compound, symmetry, system, theory, remark, result
amorphous In-Ga-Zn oxide (In:Ga:Zn = 1:1:4), -, "Zn atom (bonded to 4 O and 1 H; to 4 O without the defect; 2.17 Å from the defect) at interstitial H (charge -1; as H on metal; nearest metals Zn at 1.9 Å, In at 1.9 Å, Zn at 2.2 Å, Zn at 2.5 Å and Zn at 3.2 Å)", LAK on r²SCAN geometries, such values missed their lab check; a learned potential made the glass; usually not the lowest form at this charge; includes a lasting rearrangement of the glass, quadrupole coupling C_Q of ⁶⁷Zn -11.2 MHz
non-crystalline In–Ga–Zn oxide with [In]:[Ga]:[Zn] = 1:4:1, -, "Ga atom (with a share of the trapped electrons; neighbours O at 1.93, 1.94 and 1.94 Å; nearest metal Ga at 2.42 Å; 5.1 Å from the defect) at an O vacancy holding one H (charge -1; as H on metal; the missing O was bonded to 2 Ga; nearest metals Ga at 1.9 Å, Ga at 2.3 Å, Zn at 2.6 Å, Ga at 2.9 Å and Zn at 3.0 Å)", HSE06 ΔSCF on r²SCAN geometries, "not checked against measurements; a learned potential made the glass; metals trap two of the electrons, and in HSE06 such forms are almost never as stable as charge +1; without the cell's charged background, about 0.2 eV higher per unit of positive charge", core-level Ga 2p binding-energy shift (relative to its element's mean in the defect-free film) -0.26 eV
non-crystalline In–Ga–Zn oxide with [In]:[Ga]:[Zn] = 5:1:6, -, "Zn atom (bonded to 4 O; 3.85 Å from the defect) at interstitial H (charge -1; as a hydroxyl; nearest metals Zn at 2.3 Å, Zn at 2.4 Å, Zn at 2.5 Å, In at 2.9 Å and Zn at 2.9 Å)", HSE06 on r²SCAN geometries, "such values missed their lab check; a learned potential made the glass; it may ionize in a larger cell; metals trap two of the electrons, and in HSE06 such forms are almost never as stable as charge +1; includes a lasting rearrangement of the glass", quadrupole coupling C_Q of ⁶⁷Zn 20.8 MHz
ZnInGaO4 (indium gallium zinc oxide), R3m, "substitutional Sc on the Zn site (Sc_Zn), ordered model, charge +1, no free-carrier scattering, 1e20 defects/cm³", PBEsol (partly with r²SCAN force constants) + T-matrix and Boltzmann transport, "the same calculation in r2SCAN missed its lab check on dopants that give free carriers; the real, disordered material conducts heat much less well", mean phonon-defect scattering rate from the mass change alone (1.5 THz) 0.057 ns⁻¹
zinc-blende GaAs, F-43m, "As on Ga's site next to interstitial H, net spin 1 μB at charge 0 and 0 μB at charge -1", r2SCAN, one charge is never the lowest (negative U); such energies were too low in their lab check, vertical photoionization energy (electron release from charge -1) 0.20 eV; vertical emission energy if radiative (hole capture at charge -1) 0.76 eV; vertical photoionization energy (hole release from charge 0) 0.94 eV
α-cristobalite SiO2 (101) with silanol number αOH = 4.9 nm⁻² (single silanols), -, "C atom (bonded to 3 H and In; one of 2 alike) of intact adsorbed InMe2Cl, coverage 0.61 per nm²", PBEsol ΔSCF on r²SCAN+rVV10 geometries, not checked against measurements, core-level C 1s binding-energy shift (relative to C bonded to 3 H and In in gaseous InMe2Cl) -0.73 eV
third transition state for In–N bond cleavage in In(OH)2(H2O)-NH2 (InN cluster model) by H3PO4 in water, -, "3 further explicit waters, etchant at 1 mol/L, a path on which the metal first binds the new group; at this point: In-N breaks", ωB97M-V/SMD//B3LYP-D4, -, In-N Wiberg bond order (bond to the leaving group) 0.12; intrinsic atomic orbital charge on the central In 1.56 e; intrinsic atomic orbital charge on the leaving N -0.83 e
monoclinic (P21/c) HfO2 with Lu on 6.25% of the cation sites and compensating vacancies on 1.56% of the O sites, -, "clamped to the polar phase's (001) plane at +2% biaxial strain, in its own lowest orientation, one quasi-random Hf30Lu2O63 cell", PBEsol, not checked against measurements, shortest edge of the pseudocubic cell 5.129 Å; middle edge of the pseudocubic cell 5.131 Å; longest edge of the pseudocubic cell 5.340 Å
c-silicon, -, "interstitial Cu (Cu_i), charge 0, spin 1/2, about Td symmetry, nucleus: Cu with 10 Si at 2.42 to 2.76 Å, part of the defect and with the most spin", DD-PBE0 on HSE06 geometries, probably depends on the cell's size, net spin on the atom (in its Voronoi cell) 0.102 electrons
the reaction CH3CH2I* → CH3CHI* + H* on Mo(110) precovered with 10.7 F per nm², -, 1.12 nm² cell, harmonic transition-state theory on r²SCAN+rVV10//rev-vdW-DF2, "the same calculation in rev-vdW-DF2 missed its lab check on clean surfaces' barriers; the layer has a lower arrangement that the search missed; the layer rearranges into a higher form than its reference, and a lower one may exist; any barrier to entering the layer is left out", "log10 of the reaction probability per collision from the gas (300 °C, if the layer doesn't block it) -4.5"
c-Si (Fd-3m) at a substitutional Mn doping level of 3.9×10²⁰ cm⁻³ (atomic fraction 0.781%), -, "periodic array of neutral dopants, at the undoped r2SCAN lattice, no spin-orbit coupling", TASK on r²SCAN geometries, not checked against measurements; its carriers are neither clearly free nor bound; the valence band edge is ill-defined, mean energy of the minority-spin Mn d level in the conduction band (above the valence band edge) 2.12 eV; bottom of the minority-spin Mn d level in the conduction band (above the valence band edge) 1.62 eV; top of the minority-spin Mn d level in the conduction band (above the valence band edge) 2.71 eV; filling of the minority-spin Mn d level in the conduction band 0.0 %; share on Mn of the minority-spin Mn d level in the conduction band 37 %
"fluorinated monoclinic ZrO2(-111), with 18.0 F per nm²", -, "reaction Zr(acnac)2* + 2 F* → Zr vacancy + ZrF2(acnac)2(g) (acnac = 4-iminopent-2-en-2-olate) at a top Zr atom (originally bonded to 6 F; already out on the surface, 6.4 Å from its lattice site), in a rebuilt form of the surface, 1.33 nm² cell", RPBE//r²SCAN+rVV10, "not checked against measurements; includes a rearrangement of the surface; the surface has many rebuilt forms, and lower ones may exist; the surface is metastable, as it has a lower form", desorption energy of the etch product 0.57 eV